Computed values

Au2O(SeO3)2 [Pba2] / r2SCAN+rVV10 / field gradient Vzz (Au): -4.82 ×10²¹ V/m² / field gradient's asymmetry (Au): 0.68 / quadrupole coupling size (Au): 63.8 MHz / highest NQR line (Au): 34.3 MHz
Li4GdOsO6 [C2] / DFT-r2SCAN / field gradient Vzz (Os): -2.76 ×10²¹ V/m² / field gradient's asymmetry (Os): 0.88
Hf4AuGaC2 [P-6m2] / DFT-r2SCAN / field gradient Vzz (C): 0.17 ×10²¹ V/m²
Ti₆Pd₅Pt [Cmmm, #65] / DFT-r2SCAN / field gradient Vzz (Pt): -7.40 ×10²¹ V/m² / field gradient's asymmetry (Pt): 0.03
CaPt₂Au₄ [I4/mmm, #139] / DFT-r2SCAN / field gradient Vzz (Pt): -12.1 ×10²¹ V/m² / field gradient's asymmetry (Pt): 0.00
Ni₂RhPtGe₂ [P4mm, #99] / DFT-r2SCAN / field gradient Vzz (Pt): -15.5 ×10²¹ V/m² / field gradient's asymmetry (Pt): 0.00
Y3Ir7B2 [R-3m] / DFT-r2SCAN / field gradient Vzz (B): -0.47 ×10²¹ V/m² / quadrupole coupling size (B): 0.463 MHz / highest NQR line (B): 0.232 MHz
Ba₄PtAg [C2/c, #15] / r2SCAN+rVV10 / field gradient Vzz (Pt): 1.48 ×10²¹ V/m² / field gradient's asymmetry (Pt): 0.68 / field gradient Vzz (Ag): 1.74 ×10²¹ V/m²
Ba₃PtGa₃ [C2/m, #12] / DFT-r2SCAN / field gradient Vzz (Pt): 16.0 ×10²¹ V/m² / field gradient's asymmetry (Pt): 0.60
CsAuBr₂ [R3̄m, #166] / r2SCAN+rVV10 / field gradient Vzz (Au): -38.4 ×10²¹ V/m² / field gradient's asymmetry (Au): 0.00
TaFeNiPt [Pmmm] / DFT-r2SCAN / field gradient Vzz (Pt): -8.52 ×10²¹ V/m² / field gradient's asymmetry (Pt): 0.20
ZnAu₂SiTe₄ [I4̄2m, #121] / r2SCAN+rVV10 / field gradient Vzz (Au): -4.83 ×10²¹ V/m² / field gradient's asymmetry (Au): 0.00 / quadrupole coupling size (Au): 63.9 MHz / highest NQR line (Au): 32.0 MHz
Ba₆Pt₂As [C2/m, #12] / r2SCAN+rVV10 / field gradient Vzz (As): 3.01 ×10²¹ V/m² / field gradient's asymmetry (As): 0.24 / quadrupole coupling size (As): 22.6 MHz / highest NQR line (As): 11.4 MHz
Ti2NiOsSb2 [I-42d] / DFT-r2SCAN / field gradient Vzz (Os): 1.52 ×10²¹ V/m² / field gradient's asymmetry (Os): 0.00 / quadrupole coupling size (Os): 31.6 MHz / highest NQR line (Os): 15.8 MHz
Zr₆AuAl [P4/mmm, #123] / DFT-r2SCAN / field gradient Vzz (Au): 1.02 ×10²¹ V/m² / field gradient's asymmetry (Au): 0.00 / quadrupole coupling size (Au): 13.5 MHz / highest NQR line (Au): 6.77 MHz
AuInZrS3 [Cmcm] / DFT-r2SCAN / field gradient Vzz (Au): -27.5 ×10²¹ V/m² / field gradient's asymmetry (Au): 0.44 / quadrupole coupling size (Au): 363 MHz / highest NQR line (Au): 187 MHz